IrRhY2Ge2 (Pmc21, no. 26)
functional: DFT-r2SCAN
remark: metallic, and in good metals electrons carry most of the heat
ratio of bulk modulus to shear modulus: 2.04
longitudinal speed of sound: 4.95 km s⁻¹
S-wave velocity VS: 2.69 km s⁻¹
average speed of sound: 3.01 km s⁻¹
Debye temp.: 337 K
lower limit of lattice thermal conductivity: 0.82 W/(m·K)